Simulation summary

Crystal & Symmetry & Method & n(Cs 5p) per atom summed over filled states & Occupied Cs 5p band center relative to the valence band maximum [eV] & n(Sc 3d) per atom summed over filled states & n(Cl 3p) per atom summed over filled states & Occupied Cl 3p band center relative to the valence band maximum [eV] \\
\hline
cesium lithium scandium chloride (Cs₂LiScCl₆) & R3̄m, #166 & r²SCAN+rVV10 & 6.0 & -5.75 & 1.5 & 5.6 & -1.24 \\